According to PBEsol+D3(BJ), a sheet of red HgI2 (3-layer slab) has an ionization energy of 6.00 eV.

At the DFT (PBEsol) level, the (110) surface of SnSiO4 (C2221) (15.3 Å film) shows an ionization energy of 8.31 eV.

At the revPBE level, a sheet of Ge3H shows an ionization energy of 4.30 eV.

At the DFT-LDA level, the (0001) surface of α-Ga2O3 (R-3c) (9.0 Å film) shows an ionization energy of 7.27 eV.

According to DFT-LDA, a sheet of ordered Sb2Se0.5Te2.5 (No. 10) (2-layer slab) has an ionization energy of 4.81 eV.

According to DFT-LDA, the (11-20) surface plane of RbAsF6 (No. 148) (film 11.4 angstroms in thickness) has an ionization energy of 9.41 eV.

At the r2SCAN meta-GGA level, the (11-20) surface plane of trigonal LiNbO3 (film 10.4 angstroms in thickness) shows an ionization energy of 6.99 eV.

At the DFT-LDA level, a sheet of ordered Sn0.5Ge0.5Se (No. 11) (2-layer slab) shows an ionization energy of 5.01 eV.

According to DFT (PBE), the (110) surface of TiSnS4 (Imma) (7.5 Å film) has an ionization energy of 6.08 eV.

According to r2SCAN+rVV10, a sheet of Bi2OS2 (No. 129) (2-layer slab) has an ionization energy of 5.12 eV.

According to DFT (PBE), the (001) surface of ScAlO3 (C2/m) (17.3 Å film) has an ionization energy of 6.40 eV.

According to DFT (PBE), a Ga_Hg center in a sheet of HgSO4 (substituted fraction x = 1/4) (remark: doubtful) has an ionization energy of 6.55 eV.

At the PBEsol+D3 level, a sheet of ordered AlSe0.5S0.5 (No. 160) (3-layer slab) shows an ionization energy of 5.58 eV.

According to revPBE, the (11-20) surface plane of ordered Si0.5Ge0.25Sn0.25 (No. 160) (H-terminated 6.1 Å slab) has an ionization energy of 4.69 eV.

As measured, KI (Fm-3m) has an ionisation energy of 7 eV (approximate intrinsic photoelectric threshold, photoemission threshold). According to DFT-LDA, the (001) surface plane of KI (No. 225) (film 10.5 angstroms in thickness) has an ionization energy of 5.89 eV.

According to DFT-LDA, the (110) surface plane of zinc-blende AlP (No. 216) (film 11.7 angstroms in thickness) has an ionization energy of 5.88 eV.

At the DFT (PBE) level, the (100) surface plane of YSc4N5 (No. 12) (film 14.1 angstroms in thickness) shows an ionization energy of 3.81 eV.

At the DFT (PBEsol) level, the (010) surface of SrSiN2 (P21/c) (7.3 Å film) shows an ionization energy of 3.60 eV.

According to DFT-LDA, a (010) film of ZrO2 (thickness t ≈ 10 Å) has an ionization energy of 7.44 eV.

Measurements on ZnS (phase not stated) find an ionisation energy of 7.6 eV. According to DFT-LDA, the (11-20) surface plane of 9R-ZnS (film 7.7 angstroms in thickness) has an ionization energy of 6.14 eV.

At the r2SCAN meta-GGA level, a sheet of BAs (P63/mmc) (1 layer) shows an ionization energy of 5.12 eV.

According to revPBE+D3, the (11-20) surface plane of KMgAs (No. 186) (film 8.9 angstroms in thickness) has an ionization energy of 2.16 eV.

According to r2SCAN+D3(BJ)-ATM, the (11-20) surface plane of ordered Cd0.6Hg0.4S0.6Se0.4 (No. 160) (film 4.3 angstroms in thickness) has an ionization energy of 5.87 eV.

At the DFT (PBE) level, the (11-20) surface of CdZnTe2 (P3m1) (6.8 Å film) shows an ionization energy of 5.46 eV.